First-principles data

r2SCAN+rVV10 predicts that the reaction Al(hfac)2* + F* + Hhfac(g) → Al(hfac)3* + HF(g) at a top Al atom (originally bonded to 3 F and 3 O) on fluorinated α-Al₂O₃(0001) with 10.2×10¹⁴ F/cm² (restructured surface, 1.37 nm² supercell) (remark: not checked against measurements; a state may be metastable; crowded by its periodic images; the starting site has a lower form; the surface has many rebuilt forms, and lower ones may exist) has a ΔE of ligand uptake of 0.69 eV.